First-principles data

We ran HSE06 hybrid DFT on a Bi atom occupying a Sn lattice site (site 4 of 6) in Sn$_{3}$InCuAu (No. 156) (substituted fraction x = 1/18) and found that its DOS near E$_{F}$ (about ±0.4 eV) is 0.334 states/eV per atom.
When neutral interstitial Nb in NbAlCN (No. 156) (36-atom supercell, referenced to the pure elements) is calculated with r2SCAN meta-GGA (remark: doubtful: a reported test of magnetic order or of stability may not show what is said of it), the E$_{f}$ is 2.38 eV.
When GaIn$_{5}$P$_{6}$ (No. 1) is calculated with r2SCAN meta-GGA, the lattice constant a is 5.831 angstrom, the unit-cell parameter b is 7.135 angstrom and the c-axis length is 8.242 angstrom.
When the (1 0 0) face of InPt$_{2}$SrSb (No. 11) (film 9.4 angstroms in thickness) is calculated with r2SCAN meta-GGA, the DOS near E$_{F}$ (about ±0.2 eV) is 0.447 states/eV per atom.